Simulation summary

crystal & symmetry & method & remark & result \\
\hline
La2BiAlO6 & P4/mmm & r2SCAN & doubtful & density of states within about 0.2 eV of the Fermi level 0.274 states/eV per atom \\
RuPt & P-6m2 & PBEsol & - & density of states within about 0.2 eV of the Fermi level 1.355 states/eV per atom; mean Fermi velocity 3.654 10⁵ m/s \\